Calculated properties

GW (G0W0@r2SCAN) gives InSiSe3 in P-31m a calculated energy band gap of 1.87 eV.